First-principles data

[r2SCAN] trigonal CsTlTaCl6 in P3m1, +3% biaxial strain in the (0001) plane: a-axis lattice constant = 7.323 angstrom, lattice parameter c = 5.919 angstrom, crystal density = 4.415 g/cm^3, ⟨d_NN⟩ = 2.640 angstrom, shortest Tl–X distance (X in the first shell) = 3.216 angstrom, distance from thallium to the furthest atom in its first coordination sphere = 3.683 angstrom
[rev-vdW-DF2] V2MoS4Se2 in P3m1: a-axis lattice constant = 3.211 angstrom, lattice parameter c = 18.89 angstrom, crystal density = 4.765 g/cm^3, ⟨d_NN⟩ = 2.418 angstrom